According to HISS + transition-state theory with r2SCAN prefactors, an O vacancy holding one H in amorphous In-Ga oxide (In:Ga = 1:1) (mean over sites) (remark: a learned potential made the glass; not checked against measurements; in r2SCAN it would probably ionise first at some sites) has a log₁₀ Γ (Γ in s⁻¹), minimum-barrier hop from metal-bonded H to hydroxyl, charge +1, T = 100 °C of -4.3, a log₁₀ Γ (Γ in s⁻¹), minimum-barrier hop from metal-bonded H to hydroxyl, charge +1, T = 250 °C of 0.6 and a log₁₀ Γ (Γ in s⁻¹), minimum-barrier hop from metal-bonded H to hydroxyl, charge +1, T = 400 °C of 3.4.
At the HISS + transition-state theory with r2SCAN prefactors level, low-density a-InGaZnO4 (4.75 g/cm³) with interstitial H (site average) (remark: a learned potential made the glass; not checked against measurements) shows a log10 proton-transfer rate constant (s⁻¹) at 100 °C, O–H···O → O···H–O, lowest-barrier hop, q = +1 of 2.6, a log10 proton-transfer rate constant (s⁻¹) at 250 °C, O–H···O → O···H–O, lowest-barrier hop, q = +1 of 5.4 and a log10 proton-transfer rate constant (s⁻¹) at 400 °C, O–H···O → O···H–O, lowest-barrier hop, q = +1 of 7.1.
According to r2SCAN + transition-state theory, hydrogen interstitial defect in a-Ga-Zn-O, Ga/Zn = 1/1 (site average) (remark: a learned potential made the glass; not checked against measurements) has a log10 proton-transfer rate constant (s⁻¹) at 100 °C, O–H···O → O···H–O, lowest-barrier hop, q = +1 of 4.4, a log10 proton-transfer rate constant (s⁻¹) at 250 °C, O–H···O → O···H–O, lowest-barrier hop, q = +1 of 6.8 and a log10 proton-transfer rate constant (s⁻¹) at 400 °C, O–H···O → O···H–O, lowest-barrier hop, q = +1 of 8.2.
According to HSE06 + transition-state theory with r2SCAN prefactors, an interstitial H2 molecule in amorphous In-Ga-Zn oxide (In:Ga:Zn = 1:2:1) (mean over sites beside voids) (remark: a learned potential made the glass; not checked against measurements) has a log10 of the lowest-barrier hop rate per second for H2 migration, charge 0, at 100 °C of -0.9, a log10 of the lowest-barrier hop rate per second for H2 migration, charge 0, at 250 °C of 2.9 and a log10 of the lowest-barrier hop rate per second for H2 migration, charge 0, at 400 °C of 5.0.
According to DD-PBE0 + transition-state theory with r2SCAN prefactors, an interstitial H2 molecule in amorphous Ga-Zn oxide (Ga:Zn = 5:1) (mean over sites beside voids) (remark: a learned potential made the glass; not checked against measurements) has a log10 of the lowest-barrier hop rate per second, H2 → H on metal + hydroxyl, charge 0, 100 °C of 0.3, a log10 of the lowest-barrier hop rate per second, H2 → H on metal + hydroxyl, charge 0, 250 °C of 3.6 and a log10 of the lowest-barrier hop rate per second, H2 → H on metal + hydroxyl, charge 0, 400 °C of 5.4.
According to HSE06 + transition-state theory with r2SCAN prefactors, one H atom captured in an O vacancy in a-InGaZnO_x (In:Ga:Zn = 3:1:2) (site average) (remark: a learned potential made the glass; not checked against measurements; in r2SCAN it would probably ionise first at some sites) has a log10(k/s⁻¹) of the lowest-barrier metal-to-metal H hop at 100 °C, q = +1 of -8.4, a log10(k/s⁻¹) of the lowest-barrier metal-to-metal H hop at 250 °C, q = +1 of -2.3 and a log10(k/s⁻¹) of the lowest-barrier metal-to-metal H hop at 400 °C, q = +1 of 1.0.
At the HSE06 (relaxed in HSE06) + transition-state theory with r2SCAN prefactors level, an interstitial H2 molecule in amorphous In-Ga-Zn oxide (In:Ga:Zn = 1:3:6) (averaged over void-adjacent sites) (remark: a learned potential made the glass; not checked against measurements) shows a log10 of the lowest-barrier hop rate per second, H2 → H on metal + hydroxyl, charge 0, 100 °C of 5.5, a log10 of the lowest-barrier hop rate per second, H2 → H on metal + hydroxyl, charge 0, 250 °C of 7.2 and a log10 of the lowest-barrier hop rate per second, H2 → H on metal + hydroxyl, charge 0, 400 °C of 8.1.
At the HISS + transition-state theory with r2SCAN prefactors level, H_O in a-InGaO (In:Ga = 2:1) (site average) (remark: a learned potential made the glass; not checked against measurements; in r2SCAN it would probably ionise first at some sites) shows a log₁₀ Γ (Γ in s⁻¹), minimum-barrier hop from metal-bonded H to hydroxyl, charge +1, T = 100 °C of -5.6, a log₁₀ Γ (Γ in s⁻¹), minimum-barrier hop from metal-bonded H to hydroxyl, charge +1, T = 250 °C of -0.3 and a log₁₀ Γ (Γ in s⁻¹), minimum-barrier hop from metal-bonded H to hydroxyl, charge +1, T = 400 °C of 2.8.